ScNiAl4 (space group Cmcm)
functional: r²SCAN
net spin moment: 0.00 μB per atom

TaGeB (space group Cmcm)
functional: r²SCAN
net spin moment: 0.00 μB per atom